DFT results

[r2SCAN molecular dynamics] fluorinated anatase TiO2(101), with 5.2 terminal F and 5.2 bridging F per nm², recoil ejection of F from the surface, kick along the outward normal to the F atom, which has 1 F-Ti bond to the surface and is outermost, 1.16 nm² cell at 0 K (remark: not checked against measurements): Eth for recoil ejection = 6.14 eV, recoil-threshold to frozen-atom-removal energy ratio = 1.11
[r2SCAN molecular dynamics] H-capped Si(111) (one H per first-layer Si) functionalized with 5.2 I per nm² by displacement of H, recoil ejection of SiI from the surface, kick along the outward normal to the group SiI as a whole, which has 3 Si-Si bonds to the surface and whose Si lies 2.45 Å below the highest atom, 1.15 nm² cell at 0 K (remark: this method missed its lab check on differences between elements' cohesive energies; a weaker kick already tears the group apart; the threshold for a recoil of one of its atoms alone could be quite different): threshold recoil energy (at which the Si leaves as Si) = 28.4 eV
[r2SCAN molecular dynamics] amorphous HfO2 after 5.0 per nm² O-to-2 F replacements on the bare surface, recoil ejection of HfF5 from the surface, kick along the outward normal to the group HfF5 as a whole with ligands that it shared with its neighbours, which has 1 Hf-F and 4 F-Hf bonds to the surface and whose Hf lies 1.87 Å below the highest atom, 1.19 nm² cell at 0 K (remark: not checked against measurements; it probably comes clear as an ion, and the cost of making it neutral is counted; a learned potential made the glass; the threshold for a recoil of one of its atoms alone could be quite different): Eth for recoil ejection = 13.0 eV, recoil-threshold to frozen-atom-removal energy ratio = 1.00
[r2SCAN molecular dynamics] initially bare Al(110), then modified (added F: 6.7 per nm²), recoil ejection of AlF from the surface, kick along the outward normal to the group AlF as a whole with ligands that it shared with its neighbours, which has 7 Al-Al and 1 F-Al bonds to the surface and whose Al lies 3.85 Å below the highest atom, 0.90 nm² cell at 0 K (remark: this method missed its lab check on differences between elements' cohesive energies; it passes close to another atom; the threshold for a recoil of one of its atoms alone could be quite different): Eth for recoil ejection = 4.36 eV, recoil-threshold to frozen-atom-removal energy ratio = 1.05
[r2SCAN molecular dynamics] clean Mo(110) surface after addition of 1.2 H/nm², recoil ejection of H from the surface, kick along the outward normal to the H atom, which has 3 H-Mo bonds to the surface and is outermost, 0.84 nm² cell at 0 K (remark: this method missed its lab check on differences between elements' cohesive energies): Eth for recoil ejection = 3.17 eV, recoil-threshold to frozen-atom-removal energy ratio = 1.01
[r2SCAN molecular dynamics] initially bare TiN(100), with N replaced by O at 2.8 per nm², recoil ejection of Ti from the surface, kick along the outward normal to the Ti atom, which has 3 Ti-N and 2 Ti-O bonds to the surface and lies 0.22 Å below the highest atom, 0.71 nm² cell at 0 K (remark: not checked against measurements; the free atom's calculated spin isn't the real one's): Eth for recoil ejection = 8.01 eV, recoil-threshold to frozen-atom-removal energy ratio = 0.98